Compound & System & Functional & Remark & Result \\
\hline
β-Si3N4(0001) with OH and NH coverages of 6.0 and 6.0 nm⁻² & one impact of a neutral 25 eV Ar atom, impinging along the normal, lateral distances 1.51 Å to H raised 1.1 Å above the top and 0.44 Å to H raised 0.5 Å above the top, 0 K slab, depths referenced to the host's top atom (positive below, negative above) & r2SCAN molecular dynamics & one trajectory, not a mean & distance between the projectile and the closest atom at time 39.9 fs 2.51 Å; distance between the projectile and the closest atom at time 59.6 fs 1.90 Å; distance between the projectile and the closest atom at time 94 fs 2.02 Å; distance between the projectile and the closest atom at time 122.6 fs 2.21 Å; distance between the projectile and the closest atom at time 149.9 fs 2.87 Å; distance between the projectile and the closest atom at time 177.1 fs 3.54 Å \\
α-quartz SiO2(0001) with 9.7 geminal silanols per nm², after 9.7 exchanges per nm² of OH for Cl & one impact of a neutral 50 eV Ar atom, incident along the normal, on a line that passes 1.93 Å from Cl 0.7 Å above the top and 0.54 Å from O 1.4 Å below the top, slab at 0 K, depths below the host's highest atom, negative above it & r2SCAN molecular dynamics & one trajectory, not a mean & distance between the projectile and the closest atom at time 26.5 fs 1.57 Å; distance between the projectile and the closest atom at time 30.4 fs 1.42 Å; distance between the projectile and the closest atom at time 78.4 fs 2.58 Å; distance between the projectile and the closest atom at time 226.3 fs 2.72 Å; distance between the projectile and the closest atom at time 423.1 fs 2.84 Å; distance between the projectile and the closest atom at time 588.7 fs 2.77 Å \\
dimerized Si0.5Ge0.5(100) (2×1) with one Cl adsorbed on every dimer atom & one impact of a neutral 15 eV Ar atom, θ_i = 0°, b = 0.53 Å from Cl at +2.0 Å and 1.22 Å from Ge at 0 Å relative to the top, T_slab = 0 K, depth positive below the host's top atom and negative above & r2SCAN molecular dynamics & one trajectory, not a mean & distance between the projectile and the closest atom at time 60.1 fs 2.69 Å; distance between the projectile and the closest atom at time 74.8 fs 2.58 Å; distance between the projectile and the closest atom at time 92.8 fs 2.61 Å; distance between the projectile and the closest atom at time 107.8 fs 2.88 Å; distance between the projectile and the closest atom at time 137.8 fs 3.70 Å; distance between the projectile and the closest atom at time 152.8 fs 4.13 Å \\
hydroxylated monoclinic HfO2(001), with 7.6 bridging OH per nm² & one impact of a neutral 25 eV Ar atom, incident along the normal, aimed at a point 0.1 Å from the highest Hf atom, on a line that passes 1.83 Å from O at the top and 1.78 Å from O 0.3 Å below the top, slab at 0 K, depths below the host's highest atom, negative above it & r2SCAN molecular dynamics & one trajectory, not a mean & distance between the projectile and the closest atom at time 1.2 fs 3.54 Å; distance between the projectile and the closest atom at time 7.1 fs 3.07 Å; distance between the projectile and the closest atom at time 13 fs 2.64 Å; distance between the projectile and the closest atom at time 18.9 fs 2.25 Å; distance between the projectile and the closest atom at time 26.3 fs 1.77 Å; distance between the projectile and the closest atom at time 30.5 fs 1.60 Å \\
free sheet of graphene & one impact of a neutral 50 eV Ar atom, incident at 75° from the normal, on a line that passes 1.77 Å from C at the top and 1.39 Å from C at the top, slab at 0 K, depths below the host's highest atom, negative above it & r2SCAN molecular dynamics & one trajectory, not a mean & distance between the projectile and the closest atom at time 0.8 fs 3.50 Å; distance between the projectile and the closest atom at time 5 fs 3.38 Å; distance between the projectile and the closest atom at time 9.2 fs 3.17 Å; distance between the projectile and the closest atom at time 13.4 fs 3.07 Å; distance between the projectile and the closest atom at time 17.6 fs 2.96 Å; distance between the projectile and the closest atom at time 21.8 fs 2.73 Å \\